binary-encounter-Bethe (BEB) theory on Hartree-Fock orbitals with an ωB97M-V threshold run on gaseous TaF5(PH3), name: pentafluoro(phosphine)tantalum (remark: not checked against measurements; Hartree-Fock's electronic state may differ from DFT's) finished: electron-impact ionization rate coefficient (Maxwellian electrons, kT = 2 eV) = 4.6e-17 m³/s, electron-impact ionization rate coefficient (Maxwellian electrons, kT = 3 eV) = 6.1e-16 m³/s, electron-impact ionization rate coefficient (Maxwellian electrons, kT = 5 eV) = 6.4e-15 m³/s, electron-impact ionization rate coefficient (Maxwellian electrons, kT = 10 eV) = 5e-14 m³/s
optB88-vdW//rev-vdW-DF2 run on SiF₃CH₃(ads) → SiF₂CH₃(ads) + F(ads) on the Ru(0001) surface (remark: not checked against measurements) finished: reaction energy (each species adsorbed separately) = 0.33 eV
HISS run on nitrogen incorporated in place of oxygen in the amorphous InGaZnO₄ network, O site originally coordinated by three Zn (1.92, 1.95, 2.22 Å) and one In (2.09 Å) (remark: a learned potential made the glass; not checked against measurements, and a related check on crystals missed; a single hole may be bound too weakly; one site in one model) finished: effective correlation energy U = 0.66 eV
PBEsol on r2SCAN geometries run on Al interstitial in a-WO₃, total charge +3, E_F halfway between the band edges, sample mean over cells with the metal at each cell's lowest-energy site (remark: not checked against measurements; a learned potential made the glass) finished: solution energy (against bulk Al) = -7.27 eV, solution energy (against a free Al atom) = -11.08 eV